[HSE06 ΔSCF on r²SCAN geometries] non-crystalline In-Zn oxide of metal composition In:Zn = 1:1, O atom (neighbours In at 2.01 Å (which has 4 O), In at 2.07 Å (6 O), In at 2.10 Å (6 O)), undefected host, quenched structure no. 7 (remark: not checked against measurements; a learned potential made the glass): core-level O 1s binding-energy shift (relative to its element's mean in the defect-free film) = 0.06 eV
[r2SCAN] amorphous multicomponent oxide with In, Ga and Zn cations in a mole ratio of 2:1:3, O atom (bonded to 1 In, 1 Ga and 2 Zn; 3.59 Å from the defect) at interstitial H (charge -1; as H on metal; nearest metals In at 1.8 Å, Ga at 1.9 Å, Zn at 2.5 Å, Zn at 3.2 Å and In at 3.3 Å) (remark: not checked against measurements; a learned potential made the glass; usually not the lowest form at this charge; includes a lasting rearrangement of the glass; without the cell's charged background, about 0.2 eV higher per unit of positive charge; with the core hole its sign may differ): initial-state O 1s binding-energy shift (relative to its element's mean in the defect-free film) = -0.14 eV, initial-state O 1s binding-energy shift (relative to the same atom without the defect) = -0.05 eV
[HSE06 on r²SCAN geometries] Si3Ge (P-4m2) with Mn on 6.25% of the Ge sites (7.5×10²⁰ cm⁻³), ordered alloy, periodic array of neutral dopants, at the undoped r2SCAN lattice, no spin-orbit coupling (remark: not checked against measurements; its carriers are neither clearly free nor bound; the valence band edge is ill-defined): calculated mean energy of the lowest majority-spin impurity band in the gap (above the valence band edge) = 0.47 eV, calculated bottom of the lowest majority-spin impurity band in the gap (above the valence band edge) = 0.36 eV, calculated top of the lowest majority-spin impurity band in the gap (above the valence band edge) = 0.88 eV, filling of the lowest majority-spin impurity band in the gap = 2.0 %, share on Mn of the lowest majority-spin impurity band in the gap = 22 %, share on Mn's neighbors of the lowest majority-spin impurity band in the gap = 28 %
[r2SCAN] amorphous multicomponent oxide with In, Ga and Zn cations in a mole ratio of 3:1:2, O atom (bonded to 2 In, 1 Ga and 1 Zn; to 1 In, 1 Ga and 1 Zn without the defect; 3.44 Å from the defect) at an O vacancy with one H 2.1 Å away (charge -1; as H on metal; the missing O was bonded to 3 In; the metals nearest to the vacant site are In at 1.8 Å, In at 2.1 Å, In at 2.5 Å, In at 3.7 Å and In at 3.7 Å) (remark: not checked against measurements; a learned potential made the glass; the structure isn't a minimum in HSE06; it may ionize in a larger cell; metals trap two of the electrons, and in HSE06 such forms are almost never as stable as charge +1; without the cell's charged background, about 0.2 eV higher per unit of positive charge; with the core hole its sign may differ): initial-state O 1s binding-energy shift (relative to its element's mean in the defect-free film) = -0.21 eV, initial-state O 1s binding-energy shift (relative to the same atom without the defect) = 0.13 eV
[DD-PBE0 on HSE06 geometries] baddeleyite (ZrO2), nitrogen-on-oxygen substitution next to a lanthanum-on-zirconium substitution (N_O–La_Zr), charge -1, spin 1/2, on the O site with 4 Zr at a mean 2.21 Å, about C1 symmetry, nucleus: Zr with 6 O at 2.05 to 2.36 Å and 1 N at 2.19 Å, 2.19 Å from the atom with the most spin (remark: this charge is never the stable one): quadrupole coupling eQVzz/h of ⁹¹Zr = -30.8 MHz, net spin on the atom (in its Voronoi cell) = -0.004 electrons
[HSE06] polar o-Hf0.5Zr0.5O2 co-doped with cation-site La (6.25%) and anion-site H (3.12%), fully relaxed Hf15Zr15La2O62H2 supercell, one special quasi-random structure (remark: not checked against measurements): Hill bulk modulus = 200 GPa, Hill shear modulus = 104 GPa
[HSE06//r²SCAN+rVV10] initially bare GaN(10-10), after adsorbing 6.1 HBr per nm², removal of one surface atom as GaBr3(g), 0.99 nm² cell (remark: not checked against measurements; an upper bound): removal energy (at the easiest site found, with any ligands taken from the surface) = 3.93 eV
[spin-polarized r²SCAN+rVV10 on geometries relaxed without spin] shorted metal-ferroelectric-metal structure of Pca2_1 HfO2(001) with Ti-terminated TiB2(0001) as top and bottom electrodes, t_FE = 8 cation layers, TiB2 (AlB2 type) strained to the FE, abrupt interfaces, single domain, P referenced to Fm-3m fluorite (remark: the same calculation in HSE06 missed its lab check): electron barrier (interface that the polarization points away from) = 1.09 eV, electron barrier (interface that the polarization points toward) = 0.66 eV, hole barrier (interface that the polarization points away from) = 3.85 eV, hole barrier (interface that the polarization points toward) = 4.28 eV
[rev-vdW-DF2] NH2/H-terminated Si(100)-(2×1) (one of each per dimer, all NH2 on the same side of the dimer row), band of the wag of NH2 bonded to Si (2 modes per cell) at the reacting site after the step N-H* + HfCl4 → N-HfCl3* + HCl, A_cell = 1.2 nm² (remark: the product may have lower forms): harmonic wavenumber (intensity-weighted mean) = 490 cm-1
[RPBE] Zn at the [-111] Σ13 (431) symmetric tilt grain boundary in fcc Cu, areal solute density 1/0.98 nm⁻² (remark: the same calculation in r2SCAN missed its lab check): segregation energy from a substitutional site in bulk Cu (negative if bound) (most stable site) = -0.18 eV
[HSE06 (partly with r²SCAN force constants) + T-matrix and Boltzmann transport] zinc-blende BP (space group F-43m), La on B's site, charge +1, 1 unpaired electron, La relaxed off the site, no free-carrier scattering, 1e20 defects/cm³ (remark: the same calculation in r2SCAN missed its lab check on dopants that give free carriers; leaves out scattering by the defect's spin or reorientation; rough, as its electronic state depends on the k-points): lattice thermal conductivity at 200 K = 117 W/(m K), lattice thermal conductivity at 400 K = 80.2 W/(m K), lattice thermal conductivity at 600 K = 65.7 W/(m K)
[rev-vdW-DF2] CH3 adsorbed on Si-terminated MnP-type RhSi(011) (axes b < a < c) precovered with 10.1 F per nm², 1.58 nm² cell (remark: the surface itself rearranges; the layer rearranges into a higher form than its reference, and a lower one may exist; an adsorbed state may be short-lived; the layer has a lower arrangement that the search missed; may include a further rebuilding of the surface): shortest bond from adsorbate C to surface Si = 1.88 Å, C-H bond length within the adsorbate = 1.10 Å
[r2SCAN] cubic BN (F-43m) with S on 3.12% of the N sites (2.7×10²¹ cm⁻³), periodic array of neutral dopants, at the undoped r2SCAN lattice, no spin-orbit coupling (remark: not checked against measurements): Fermi level above the conduction band edge (undoped host with as many electrons in jellium) = 0.743 eV
[ωB97M-V//ωB97X-D3(BJ)] gas-phase ligand exchange Ni(dmap)2 + AlH3 → NiH(dmap) + AlH2(dmap), dmap: 1-dimethylamino-2-propoxide (remark: not checked against measurements): reaction enthalpy at 298 K = -64.4 kJ/mol, Gibbs energy of reaction at 100 °C and 1 bar = -90.2 kJ/mol, Gibbs energy of reaction at 200 °C and 1 bar = -97.7 kJ/mol, Gibbs energy of reaction at 300 °C and 1 bar = -105.4 kJ/mol, Gibbs energy of reaction at 400 °C and 1 bar = -113.1 kJ/mol
[r2SCAN] amorphous Ga2O3, Ga atom (bonded to 4 O at 1.81 to 1.90 Å), undefected host, quenched structure no. 7 (remark: such values missed their lab check; a learned potential made the glass): quadrupole coupling C_Q of ⁷¹Ga = 15.5 MHz, field-gradient asymmetry η = 0.46
[TASK] Ga dangling bond (backed by three N) with added NH2 near the interface of Al2SiO5 on GaN(0001), interface 1 (Al2SiO5 on Ga-polar GaN(0001)), 0.8 Å into the GaN (remark: one site in one model; shallow levels aren't counted; a lower structure may be missing; the passivant also bonds to other atoms; its depth differs with its charge): stable charge across the gap of GaN = 0.00 e
[r²SCAN+rVV10] a-GeSe, reaction Ge-Se + HCl → Ge-Cl + H-Se of one molecule with one Ge-Se bond, product of attack on a representative 2.4 Å Ge–Se bond, attacked Ge initially coordinated by 4 Se, leaving Se by 2 Ge at 98° to that bond (remark: a learned potential made the glass): Bader charge of the attacked Ge = 1.11 e, Bader charge of the leaving Se = -0.20 e, Bader charge of the molecule's Cl = -0.58 e, Bader charge of the transferred H = -0.04 e
[r²SCAN-D4//ωB97X-D3(BJ)] electron-impact dissociative ionization of gaseous HfCl3(hmds) to neutral HfCl3 and a rearranged hmds⁺ cation, with 2 electrons leaving, hmds: bis(trimethylsilyl)amido (remark: not checked against measurements): thermochemical threshold energy at 0 K = 10.56 eV
[HSE06 (relaxed in HSE06)] amorphous InGaZnO4 containing an F_i defect, site where it relaxes to a fluoride ion in the -1 charge state, F coordinated to Ga (1.94 Å) and Zn (2.00 Å), Fermi level at the CBM, relative to ½F2 (remark: a learned potential made the glass; not checked against measurements; one site in one model; includes a lasting rearrangement of the glass): formation energy (charge -1) = -3.20 eV
[HSE06 on r²SCAN geometries] As-substituted ZnO (P63mc, Zn-site dopant fraction 2.78%, dopant concentration 1.2×10²¹ cm⁻³), periodic array of neutral dopants, undoped r2SCAN lattice, site symmetry m, no SOC (remark: not checked against measurements; another form is close in energy, and other methods may prefer it): dopant scattering potential for electrons (rms matrix element times cell volume, between states 0.60 Å⁻¹ apart and 1.05 eV from the band edge) = 160 eV Å³
[r²SCAN ΔSCF on r²SCAN+rVV10 geometries] hydroxyl-covered monoclinic HfO2(-111) with OH densities of 2.3 nm⁻² (terminal) and 2.3 nm⁻² (bridging), surface O atom (bonded to 3 Hf, and to Al of the adsorbate; 1.6 Å below the adsorbate-free surface's top heavy atom) beside the adsorbed product of the step O-H* + O-AlMe(OiPr)* → (O)2Al(OiPr)* + CH4 (earlier: AlMe2(OiPr) monomer binds at O-H and loses Me as CH4), adsorbate coverage of 0.76 per nm² (remark: its lab check passed, but had no case like this; the product may have lower forms): core-level O 1s binding energy (from the vacuum level of the adsorbate-free surface, calibrated to one measured line) = 535.36 eV, core-level O 1s binding-energy shift (relative to the substrate's own line) = 0.16 eV, initial-state part of the O 1s shift (relative to the substrate's own line) = -0.15 eV, final-state (screening) part of the O 1s shift (relative to the substrate's own line) = 0.31 eV
[binary-encounter-Bethe (BEB) theory on G0W0 levels//ωB97X-D3(BJ)] gaseous Sn(NHMe)4, name: tetrakis(methylamido)tin (remark: this method missed its lab check): peak total electron-impact ionization cross section = 27.4 Å²
[r²SCAN+rVV10] amorphous TiO2, reaction Ti-O + HCl → Ti-Cl + H-O of one molecule with one Ti-O bond, at one 2.08 Å bond picked for a low transition state and for a low product, with the attacked Ti bonded to 5 O, and the leaving O to 2 Ti at an angle of 143° to the bond (remark: this method missed its lab check on reaction energies; a learned potential made the glass; other bonds change too; the search is unsure in glasses with a metal; the molecule falls apart with no barrier; the attacked bond doesn't fully break): free energy of reaction (each gas at 1 bar, 25 °C) = -0.01 eV, free energy of reaction (each gas at 1 bar, 400 °C) = 0.57 eV, free energy of reaction (each gas at 1 bar, 900 °C) = 1.32 eV
[LAK with a full core hole on r²SCAN geometries] non-crystalline Ga-Zn oxide of metal composition Ga:Zn = 1:1, O atom (neighbours Zn at 1.90 Å (which has 4 O), Zn at 1.91 Å (4 O), Zn at 1.93 Å (4 O)), non-defective cell, melt-quench realization 6, spectrum broadened by 1 eV, photon energies calibrated using the experimental ZnO peak (remark: such values missed their lab check; a learned potential made the glass): peak energy of the O K-edge absorption (5th of 5 peaks) = 545.9 eV